First-principles data

CrCo7 [P4/mmm], -3% biaxial strain in the (001) plane / DFT-r2SCAN / density of states within about 0.2 eV of the Fermi level: 0.928 states/eV per atom / spin polarisation near the Fermi level: 1.12 % / largest spin moment on one atom: 2.432 μB
α-O, +2% uniaxial strain along [010], other dimensions held / PBEsol+SOC (remark: doubtful: a reported test of magnetic order or of stability may not show what is said of it) / magnetic moment: 1.0 μB per atom
MgCdZn2O4 [Pmm2] / DFT-HSE06 / computed smallest direct gap: 2.300 eV
α-B [#166] / DFT-r2SCAN / hole mass (harmonic mean over directions): 0.274 m_e; vs lab value: B (β-rhombohedral, R-3m): hole mass 1.8 m_e
ScIn2Ga2N5 [#160] / DFT-r2SCAN / hole mass (harmonic mean over directions): 0.452 m_e
KRbCu2C4 [#123] / DFT-PBEsol / onset of strong absorption (10 per μm): 2.062 eV / reflectance at 589 nm: 23.29 % / refractive index at 589 nm: 2.728 / extinction coefficient at 589 nm: 0.572 / refractive index at 193 nm: 1.643 / extinction coefficient at 193 nm: 0.476
TiNb3S8 [P-3m1], -2% biaxial strain in the (0001) plane / HSE06+D3(BJ) / computed band gap: 0.0 eV
Zr2CoGe [#11] / DFT-r2SCAN / formation energy: -0.6 eV per atom
SnAu2F8 [#2] / rev-vdW-DF2 / formation energy: -1.6 eV per atom
Ta2Ir5Co [#38], -0.5% biaxial strain in the (001) plane / DFT (LDA) / density of states within about 0.2 eV of the Fermi level: 0.488 states/eV per atom
CsRbCa2Sb2 [#99] / vdW-DF3-opt1 / electron effective mass: 0.22 electron masses
Sc2FeTl4Sn2 [#139] / AM05 / magnetic moment: 0.1 μB per atom
Co4Pd3Pt2 [#12] / EAM (force field) / lowest optical phonon at the zone centre (negative if imaginary): 98.79 cm⁻¹
NbMoSeTe3 [#187], -1.5% uniaxial strain along [1-100] / vdW-DF-cx / density of states within about 0.4 eV of the Fermi level: 0.555 states/eV per atom
Y7LuC3N [R3m] / DFT-HSE06 / computed band gap: 0.0 eV
Mn3Pt12Cu [P4/mmm] / PBEsol+SOC / computed band gap: 0.0 eV
ReSeTe [#2] / DFT (LDA) / hole mass (harmonic mean over directions): 0.560 m_e
LiAgIn2Se4 [#39] / DFT-PBEsol / volume: 27 Å³ per atom
PtCoGa [#12] / DFT-PBEsol / density of states within about 0.2 eV of the Fermi level: 0.968 states/eV per atom / spin polarisation near the Fermi level: -64.11 % / shear modulus (Hill average): 69.84 GPa / Young's modulus (Hill average): 188.2 GPa / largest spin moment on one atom: 1.377 μB / Poisson's ratio (Hill average): 0.348
MgInAlTe4 [I-4] / MS2 (remark: doubtful: it includes the strain energy of another functional's geometry) / formation energy: -0.6 eV per atom
Ag4SrCS [#187], on the lattice of Na4SrCS / DFT-r2SCAN / density of states within about 0.2 eV of the Fermi level: 0.270 states/eV per atom
Ta4IrPt3Al4 [#38], at 10 GPa / DFT-r2SCAN / lattice constant a: 7.934 Å / lattice constant b: 5.138 Å / lattice constant c: 8.864 Å / density: 14.79 g/cm³ / mean distance to the nearest neighbour: 2.587 Å / mean distance from the Pt site to its first shell of neighbours: 2.681 Å
TaZn7 [#225], +1.5% uniaxial strain along [111] / DFT-HSE06 / density of states within about 0.2 eV of the Fermi level: 0.177 states/eV per atom
MnCuSn [#107], at 8 GPa / DFT (LDA) / magnetic moment: 0.9 μB per atom